First-principles data

Crystal & Space group & Case & Method & Remark & Result \\
\hline
interstitially dissolved F in the subsurface region of Al3Sc(111) terminated by Al and Sc & - & the most weakly bound atom of an adsorbed layer of 10.3 F atoms/nm² (9 per cell), with the others left on the surface, most stable site up to 2.15 Å deep & RPBE on rescaled rev-vdW-DF2 geometries & the same calculation in rev-vdW-DF2 missed its lab check on pure metals; reference state: metastable, as a structure with a displaced host atom lies lower & ΔE vs. F(ads) 1.28 eV \\
wurtzite CdSe & - & point defect P_Cd & r²SCAN+rVV10 with HSE06 band edges & a charge may not be stable & ZPL (e⁻ capture at q = +2) 1.34 eV; reorganization energy for electron capture by the q = +2 defect 0.44 eV; luminescence band width at room temperature for capture of an electron by the defect with charge +2 0.36 eV \\
bare NiAl(110) & - & N atom (bonded to 2 H and C, and to Al of the surface) of intact adsorbed tBuNH2, coverage 1.08 per nm² & RPBE ΔSCF on r²SCAN+rVV10 geometries & its lab check passed, but had no case like this & N 1s binding energy (referenced to the Fermi level, calibrated to one measured line) 399.87 eV \\
second reaction intermediate for cleavage of the Si–N bond in Si(NH2)2(OH)-NHSiH3 (silicon nitride cluster model) by H2F3⁻ in aqueous solution & - & 3 further explicit waters, etchant at 1 mol/L, associative path; at this point: adduct & ωB97M-V/SMD//B3LYP-D4 & - & Si-N WBO (bond to leaving group) 0.81; intrinsic atomic orbital (IAO) charge on the Si center 1.84 e; charge of the departing N atom in the intrinsic atomic orbital basis -1.18 e; WBI of the newly formed Si–F bond 0.49 \\
the gas-phase ion-pair formation e⁻ + Al(nPr)Cl2 → Al(nPr)Cl⁺ + Cl⁻ + e⁻ & - & - & CCSD(T)//ωB97X-D3(BJ) & not checked against measurements & 0 K thermochemical threshold energy 8.17 eV \\
bare Ru(0001) & - & reaction HfCp(NMe2)3 → C11H22HfN3* + H* (by C-H scission; HfCp(NMe2)3 = (cyclopentadienyl)tris(dimethylamido)hafnium) at a full inhibitor layer of butanethiol (bound by BuSH → C4H9S* + ½ H2; 5.7 per nm²), less one molecule per cell,, 1.57 nm² cell, gas at 10 Pa & transition-state theory on r²SCAN+rVV10 & not checked against measurements; a higher saddle may lie on the way; a product has no bond to the surface, and might desorb; an unconfirmed saddle; with estimated vibrations & decadic logarithm of the reverse reaction rate constant, k in s⁻¹, at 250 °C -0.4 \\
clean (110) surface of tungsten & - & reaction Hf(NO3)4 → HfN4O12* (with its ring open) at a full inhibitor layer of acetic acid (bound by AcOH → C2H3O2* + ½ H2; 7.4 per nm²), 1.48 nm² cell, gas at 10 Pa & transition-state theory on optB88-vdW//r²SCAN+rVV10 & not checked against measurements; a higher saddle may lie on the way; an unconfirmed saddle; its electronic state is in doubt; other bonds change too; the adsorbed precursor is ionized, so this holds only at about one per cell; the inhibitors move aside, over an unknown barrier; with estimated vibrations & log10 of the surface reaction rate constant relative to the adsorbed state, k in s⁻¹, T = 250 °C 8.7 \\
the reaction 2 MoO2Cl2(g) → Mo(s) + MoCl4(g) + 2 O2(g) & - & - & CCSD(T) with measured sublimation enthalpies & - & reaction enthalpy at 298 K 9.43 eV \\
pristine rhodium (111) substrate & - & surface Rh atom (bonded to 9 Rh, and to N of the adsorbate; 0.2 Å above the adsorbate-free surface's top heavy atom; one of 2 alike) beside intact adsorbed SiMe2(NMe2)2, coverage 1.01 per nm² & r²SCAN+rVV10 & - & lower end of the Rh–Rh bond-length range 2.69 Å; maximum bond distance r_max(Rh–Rh) 2.77 Å; rhodium–nitrogen bond distance to the adsorbate 2.23 Å \\
gas-phase reaction Zn(NEt2)2 + H2O → Zn(NEt2)(OH) + HNEt2 & - & - & r²SCAN-D4//PBE0-D3(BJ) & not checked against measurements; the saddle lies below the separated products; the reactants first form a complex; the barrier from the reactants' complex may be much higher & ΔH‡ (298 K), one step, relative to separated reactants -31.3 kJ mol⁻¹ \\
hydrolytic cleavage of the silicon–carbon bond of the low-k organosilicate model compound Si(OSiH3)(OH)2-CH3 by H3O⁺ in aqueous acid & - & 3 further explicit waters, etchant at 1 mol/L, dissociative path & ωB97M-V/SMD//B3LYP-D4 & this method missed its lab check; the change with temperature is unreliable; probably too high, as the hydronium must stay beside the bond & ΔG‡ at 80 °C (maximum rise in G from the reactants or any prior minimum) 188.3 kJ mol⁻¹; log10 of the per-bond transition state theory rate in s⁻¹ at 80 °C in 1 M etchant -15.0; ΔG‡ at 160 °C (maximum rise in G from the reactants or any prior minimum) 204.0 kJ mol⁻¹; log10 of the per-bond transition state theory rate in s⁻¹ at 160 °C in 1 M etchant -11.6 \\
[Cu(C2H4NO2)2]⁻(aq) & - & T-shaped, singlet, ligand bound by 2 amine N and 1 carboxyl O; ligand, in any protonation state: glycinate & ωB97M-V/SMD//B3LYP-D4 with 12 explicit outer waters & - & total outer-water charge (IAO) -0.49 e \\
aqueous cleavage of the Si-N bond of Si(NH2)3-N(SiH3)2 (a cluster model of silicon nitride) by HO2⁻ (keeping its O-O bond) & - & 3 further explicit waters, etchant at 1 mol/L, associative path & B3LYP-D4/C-PCM & this method missed its lab check; ωB97M-V's Si-N barriers are far below those from measured etch rates & free-energy increase ΔG at 25 °C between the two states identified by ωB97M-V as setting the barrier 81.8 kJ mol⁻¹ \\
O vacancy in the vicinity of the a-InGaZn4O7/a-Al2O3 interface & - & 5.2 Å into the amorphous Al2O3 from interface 1, at a site bonded to 3 Al, Fermi level at the VBM of amorphous InGaZn4O7, against O2 molecules & HISS & one site in one model; not checked against measurements & formation energy of the 0 charge state 6.99 eV \\
Al2O3(0001) (α phase, bare surface) & - & ligand transfer O* + BBr3 → O-BBr2* + Br*, which hands Br to a top Al atom (originally bonded to 3 O), 1.37 nm² cell & RPBE//r²SCAN+rVV10 & not checked against measurements & adsorption energy E_ads prior to reaction, with negative values for exothermic adsorption -1.28 eV; reaction energy referenced to the separated reactants -2.29 eV \\
N_O in amorphous Ga-Zn oxide (Ga:Zn = 2:1) & - & at an O site originally bonded to Ga at 1.84 Å, Ga at 1.88 Å, Zn at 1.96 Å & r2SCAN & a learned potential made the glass; not checked against measurements, and a related check on crystals missed; one site in one model & O-vacancy filling reaction energy vs. ½N2 (q_empty = 0, q_filled = -1, EF at CBM, favorable below zero) -0.63 eV; O-vacancy filling reaction energy vs. ½N2 (q_empty = +2, q_filled = -1, EF at CBM, favorable below zero) -1.23 eV \\
H-terminated Si(001)-(2×1) except at the reaction site & - & reaction GeH3* + H* → GeH2* + H2(g) (elimination from an adsorbed fragment; the group's H leaves with the other site's H) at the two atoms of one dimer (Ge-GeH3 and Ge-H), 2.36 nm² cell & r²SCAN+rVV10 & - & d(H–H) at the TS (bond formed) 0.76 Å; R(Ge-H) in the transition-state geometry, shorter of the two bonds broken 2.49 Å; transition-state interatomic distance of the Ge–H bond broken in the reaction, larger of two values 2.74 Å; lower bound on ν‡ (imaginary mode, absolute value) 76 cm⁻¹ \\
Ir & Fm-3m & jump of one solute Cu atom into a neighboring Ir vacancy, 2.72 Å jump with fractional vector 0, 0.5, 0.5 & LAK + a wind-force scattering model & the same calculation in r2SCAN missed its lab check; the calculated sign isn't robust; its sign is often wrong in transition metals & wind effective charge–resistivity product K for current along the hop direction (negative if the atom is pushed with the electrons) 3 μΩ cm \\
free pair of neutral lithium and niobium atoms & - & lowest electronic state found, spin-unrestricted & scalar-relativistic r²SCAN & - & expectation value of S² at a separation of 0.35 Å 2.00; expectation value of S² at a separation of 0.4 Å 2.00; expectation value of S² at a separation of 0.45 Å 2.00; expectation value of S² at a separation of 0.5 Å 2.00; expectation value of S² at a separation of 0.6 Å 0.00; expectation value of S² at a separation of 0.7 Å 0.00 \\
bare (100) face of TiN & - & reaction Mo(NtBu)2(NMe2)2 → Mo(NtBu)2(NMe2)* + NMe2* (Mo(NtBu)2(NMe2)2 = bis(tert-butylimido)bis(dimethylamido)molybdenum) at a full inhibitor layer of butanal (bound by butanal → C4H7O* + ½ H2; 5.6 per nm²), 1.78 nm² cell, gas at 10 Pa & transition-state theory on optB88-vdW//r²SCAN+rVV10 & not checked against measurements; from a constrained structure, not a true saddle; its electronic state is in doubt; the inhibitors move aside, over an unknown barrier; with estimated vibrations & Arrhenius Ea of the reaction from the adsorbed state at 250 °C 4.57 eV; log10 of the surface reaction rate constant relative to the adsorbed state, k in s⁻¹, T = 250 °C -35.4 \\
reaction CCN* → CN* + C* on MnP-type RhSi(011) & - & - & non-spin-polarized r²SCAN+rVV10//rev-vdW-DF2 in VASP & the same calculation in rev-vdW-DF2 missed its lab check; these minima needn't be the lowest & forward reaction barrier relative to the local minimum directly before the TS 2.004 eV; reverse reaction barrier, Eb,rev, from the minimum reached by downhill relaxation from the TS to the product side 0.539 eV \\
the gas-phase dissociative electron attachment e⁻ + ZnEtPh → ZnPh⁻ + C2H5 & - & - & B2GP-PLYP-D3(BJ)//ωB97X-D3(BJ) & not checked against measurements & 0 K thermochemical threshold energy 1.69 eV \\
gaseous InCl2(StBu) & - & name: (tert-butanethiolato)dichloroindium & ωB97M-V//ωB97X-D3(BJ) & - & ΔE_relax (cation, neutral geometry → cation geometry) -0.46 eV; energy change on structural relaxation of the anion after vertical electron attachment -1.38 eV \\
aqueous [Y(OH)2(H2O)5]⁺ & - & capped octahedral, singlet & B3LYP-D4/C-PCM with no outer waters & - & shortest distance from Y to a coordinated hydroxide oxygen 2.167 Å; length of the longest yttrium–hydroxide bond 2.180 Å; minimum Y–O(H2O) bond distance 2.429 Å; longest Y–O(H2O) bond 2.478 Å \\
amorphous InGaZnO4 (cooled at 3 K/ps) & - & Zn atom (bonded to 4 O; 3.79 Å from the defect) at an O vacancy (charge +2; the missing O was bonded to 1 In and 2 Ga; nearest metals Ga at 2.2 Å, In at 2.5 Å, Ga at 2.7 Å, Ga at 3.2 Å and In at 3.7 Å) & HSE06 on r²SCAN geometries & such values missed their lab check; a learned potential made the glass; includes a lasting rearrangement of the glass & ⁶⁷Zn quadrupole coupling constant (C_Q) 9.4 MHz \\
the gas-phase dissociation GeMe3I → GeMe3 + I & - & - & CCSD(T)//ωB97X-D3(BJ) & not checked against measurements & bond dissociation energy (BDE) at 0 K 3.16 eV \\
clean Si(001)-2×1 & - & reaction AsH3(g) → AsH2* + H* (dissociative adsorption) at neighbouring atoms of two dimers in one row (bare Si and bare Si), 2.36 nm² cell & HSE06-D3(BJ)//r²SCAN+rVV10 & r2SCAN+rVV10 missed its lab check on barriers; a state with two lone dangling bonds may have a lower, spin-polarized form & barrier height referenced to the adsorbed state 0.31 eV; ETS − E(separated reactants) -0.89 eV; backward reaction barrier 1.53 eV \\
amorphous In-Ga-Zn oxide (In:Ga:Zn = 3:1:1) & - & Ga atom (bonded to 5 O; 3.71 Å from the defect) at an O vacancy holding two H (charge +2; as one H on metal and a hydroxyl; the missing O was bonded to 3 In; nearest metals In at 1.8 Å, In at 2.5 Å, In at 2.7 Å, Zn at 3.3 Å and In at 3.5 Å) & r2SCAN & such values missed their lab check; a learned potential made the glass & nuclear quadrupole coupling constant C_Q of ⁷¹Ga 12.5 MHz; asymmetry ηQ of the quadrupole coupling tensor 0.38 \\
polar orthorhombic (Pca21) ZrO2 with Gd on 6.25% of the cation sites and compensating vacancies on 1.56% of the O sites & - & stress-free, one quasi-random Zr30Gd2O63 cell, lowest unconstrained path found for polarization reversal in 32 formula units & PBEsol & not checked against measurements & activation barrier for ferroelectric switching 16.1 meV per formula unit \\
a-InGaZnO (In:Ga:Zn = 1:3:2) & - & O atom (bonded to 3 Ga and 1 Zn; to 2 Ga and 1 Zn without the defect; 2.51 Å from the defect) at an O vacancy holding two H (charge 0; as two H on metals; the missing O was bonded to 2 Ga and 1 Zn; nearest metals Ga at 1.9 Å, Ga at 2.0 Å, Zn at 2.2 Å, Ga at 3.1 Å and Ga at 3.2 Å) & HSE06 on r²SCAN geometries & such values missed their lab check; a learned potential made the glass & ¹⁷O NMR quadrupolar coupling parameter C_Q -4.41 MHz \\
gaseous MoCpF & - & name: (cyclopentadienyl)fluoromolybdenum & binary-encounter-Bethe (BEB) theory on Hartree-Fock orbitals with an ωB97M-V threshold & not checked against measurements; Hartree-Fock's electronic state may differ from DFT's & total cross section for ionization by electron impact at 8 eV 0.149 Å²; total cross section for ionization by electron impact at 10 eV 0.586 Å²; total cross section for ionization by electron impact at 12 eV 1.65 Å²; total cross section for ionization by electron impact at 15 eV 3.16 Å²; total cross section for ionization by electron impact at 20 eV 6.29 Å²; total cross section for ionization by electron impact at 30 eV 11.1 Å² \\
ZrHfO4 & Pc & H_i–H_i pair, polar orthorhombic phase, Hf and Zr in alternate (001) planes, charge -1, spin 1/2, about C1 symmetry, nucleus: H with 1 H at 0.82 Å, 2 Zr at 2.10 to 2.53 Å and 1 Hf at 2.31 Å, part of the defect, 2.1 Å from the atom with the most spin & HSE06 & this charge is never the stable one & ¹H Fermi contact coupling 154 MHz; ¹H anisotropic hyperfine constant b (A∥ = a + 2b) 9.95 MHz; Voronoi spin population of the atom 0.165 electrons; atomic s spin population ρs (PAW sphere) 0.039 electrons; p-orbital spin population in the atom's PAW sphere 0.005 electrons \\